Simulation summary

H6LaNaOs [No. 216] by r2SCAN meta-GGA => static dielectric constant 11.8
Cs2SnTeO6 [R3] by GGA-PBEsol => static dielectric constant 8.1